DFT results

the gas-phase protolysis BI2CH3 + HI → BI3 + CH4 by transition-state theory with Eckart tunneling on ωB97M-V//ωB97X-D3(BJ) (remark: this method missed its lab check on rates) → log10 k at 100 °C (high-pressure limit, k in cm³ molecule⁻¹ s⁻¹) -31.1, log10 k at 200 °C (high-pressure limit, k in cm³ molecule⁻¹ s⁻¹) -27.5, log10 k at 300 °C (high-pressure limit, k in cm³ molecule⁻¹ s⁻¹) -25.2, log10 k at 400 °C (high-pressure limit, k in cm³ molecule⁻¹ s⁻¹) -23.5
amorphous mixed oxide of indium, gallium and zinc in the atomic proportions 3:2:1, Zn atom (bonded to 4 O; 3.76 Å from the defect) at an O vacancy holding one H (charge +1; as H on metal; the missing O was bonded to 1 In, 1 Ga and 1 Zn; nearest metals Ga at 1.8 Å, Zn at 1.9 Å, In at 2.3 Å, Ga at 3.2 Å and Ga at 3.5 Å) by LAK on r2SCAN geometries (remark: such values missed their lab check; a learned potential made the glass) → ⁶⁷Zn NMR quadrupolar coupling parameter C_Q -20.5 MHz
amorphous In-Zn oxide (In:Zn = 1:3), O atom (bonded to 4 Zn; 3.08 Å from the defect) at an O vacancy (charge +2; the missing O was bonded to 1 In and 3 Zn; nearest metals Zn at 2.2 Å, Zn at 2.2 Å, In at 2.6 Å, Zn at 2.6 Å and Zn at 3.5 Å) by LAK on r2SCAN geometries (remark: such values missed their lab check; a learned potential made the glass) → nuclear quadrupole coupling constant C_Q of ¹⁷O 3.05 MHz
amorphous mixed oxide of indium, gallium and zinc in the atomic proportions 1:3:6, Zn atom (bonded to 4 O; 2.71 Å from the defect) at an O vacancy (charge +2; the missing O was bonded to 1 Ga and 2 Zn; nearest metals Zn at 1.8 Å, Ga at 2.4 Å, Zn at 2.5 Å, Zn at 2.7 Å and Ga at 2.8 Å) by HSE06 on r2SCAN geometries (remark: such values missed their lab check; a learned potential made the glass; includes a lasting rearrangement of the glass) → ⁶⁷Zn NMR quadrupolar coupling parameter C_Q 38.3 MHz
single Mg adatom on clean TiC(100) by RPBE (remark: the same calculation in r2SCAN+rVV10 missed its lab check on barriers) → adatom migration barrier for hopping in the most favourable direction 0.204 eV
zero-bias junction of FE ZrO2(001) (Pca2_1) with Ti-terminated TiN(111) on both sides, 8 cation planes thick, rock-salt TiN strained to fit the film, abrupt single-domain model, polarization counted from cubic fluorite, with 1/2 F added for each outermost cation at its top interface, polarized toward the top interface, planes counted from the interface that the polarization points away from by r2SCAN+rVV10 (remark: not checked against measurements) → layer-averaged cation Bader charge (cation layer 1) 2.23 e, layer-averaged cation Bader charge (cation layer 2) 2.67 e, layer-averaged cation Bader charge (cation layer 3) 2.68 e, layer-averaged cation Bader charge (cation layer 4) 2.68 e, layer-averaged cation Bader charge (cation layer 5) 2.68 e, layer-averaged cation Bader charge (cation layer 6) 2.68 e
rock-salt PbSe, As replacing Pb (As_Pb) by r2SCAN+rVV10 → d_min(As–Se), q = +1 2.47 angstrom, off-centre displacement of the As atom at charge +1 0.44 angstrom
alpha-Al2O3 (space group R-3c), interstitial Au, charge 0, spin 1/2, about C1 symmetry, nucleus: O with 4 Al at 1.84 to 2.10 Å, 2.68 Å from the atom with the most spin by HSE06 (remark: this charge is never the stable one) → ¹⁷O principal hyperfine coupling constant (smallest in magnitude) -45.9 MHz, oxygen-17 hyperfine interaction tensor eigenvalue with the middle absolute value -46.0 MHz, largest-magnitude principal value of the ¹⁷O hyperfine tensor -57.9 MHz, core spin-polarisation contribution to A_iso(¹⁷O) 2.12 MHz
HfO4Si (space group I41/amd, no. 141), Au replacing Hf (Au_Hf) by HSE06 (remark: spin-orbit coupling matters here, and is left out; less sure for a partly filled d or f shell; a charge may not be stable; the carriers may be the host's own; the host's gap may be too narrow) → E(+3/+2) - E_VBM 0.20 eV, E_CBM - E(+3/+2) 7.05 eV, E(+2/+1) - E_VBM 0.53 eV, E_CBM - E(+2/+1) 6.71 eV
α-cristobalite SiO2(101) surface with 4.9 single silanol groups per nm², band of the O-H stretch of hydrogen-bonded OH bonded to Al and Si (one mode per cell) at the reacting site after the step O-SiMe3* + AlMe3 → O-AlMe2* + SiMe4 (earlier: SiMe3(NMe2) binds at O-H and loses NMe2 as HNMe2), 1.6 nm² cell by r2SCAN+rVV10 (remark: not checked against measurements; the product may have lower forms) → surface-normal component of the infrared intensity per cell 0.0 km/mol
vacuum-separated Hf0.5Zr0.5O2 (-111) slab containing 6 cation layers and constructed from the monoclinic structure (space group P21/c), Hf and Zr in alternate planes, bare, doped with 2 Nd for Hf and 1 O vacancy per 44 Å² cell, dopants in the second cation layer by r2SCAN on r2SCAN+rVV10 geometries (remark: the same calculation in r2SCAN+rVV10 missed its lab check; includes a move of the O vacancy to the surface) → segregation energy from the film center, negative if favorable -0.412 eV per Nd
otherwise unpassivated Ge(001)-(2×1), reaction CH3* → CH2* + H* (decomposition of an adsorbed fragment; the group's H moves to a surface Ge atom that is three or more bonds from its site) at the two atoms of one dimer (Ge-CH3 and Ge-H), 2.56 nm² cell by rev-vdW-DF2//r2SCAN+rVV10 (remark: r2SCAN+rVV10 missed its lab check on barriers; a lower path may exist; may be too high, as neighbouring dimers tilt alike at a saddle) → reaction barrier 2.75 eV
Ti substitution for Rh at the coincidence-lattice interface between RhAl(110) and O-terminated α-quartz SiO2(0001), most stable site, one solute atom per 1.25 nm², matched at 10:6 surface cells, rotated by 0°, SiO2 strained by 0.9% and -1.1% by r²SCAN (remark: an idealized interface, with no sites tried inside the SiO2; the partner has distorted) → shortest Ti-O distance from the solute 2.29 angstrom, shortest Ti-Rh distance from the solute 2.57 angstrom, shortest Ti-Al distance from the solute 2.92 angstrom, net atomic charge of the Ti solute (Bader) 1.55 e, m_Hirshfeld of the Ti solute 0.00 μ_B, Voronoi cell volume of the Ti solute 15.6 Å³
wurtzite GaN with Zn on 16.7% of the cation sites and Hf on 16.7% of the cation sites, (0001) film at 0% biaxial strain, one quasi-random Ga32Zn8Hf8N48 cell by LDA (remark: the same calculation in HSE06 missed its lab check) → calculated band gap E_g (counting any defect levels) 1.45 eV
vacuum-separated Hf0.5Zr0.5O2 (001) slab containing 6 cation layers and constructed from the monoclinic structure (space group P21/c), Hf and Zr in alternate planes, 2×1 cell, bare, doped with 2 Sm for Hf and 1 O vacancy per 53 Å² cell, dopants in the outermost cation layer at the face with the lower vacuum level before doping by r2SCAN on r2SCAN+rVV10 geometries (remark: the same calculation in r2SCAN+rVV10 missed its lab check; includes a rearrangement of a face with the dopants in the middle) → segregation energy from the film center, negative if favorable -0.795 eV per Sm
atomic Ag on a single SnS2 sheet (1T polytype, isolated adatom) by r2SCAN+rVV10 (remark: may depend on the cell and k-mesh) → minimum adatom–S distance at the TS of the lowest-barrier hop 2.48 angstrom, height h at the TS of the most favorable hop, above the top atom of the clean surface 1.59 angstrom, atoms-in-molecules (AIM) charge at the saddle point of the minimum-barrier hop 0.54 e, unsigned Hirshfeld spin moment of the adatom in the transition state for the easiest hop 0.00 μ_B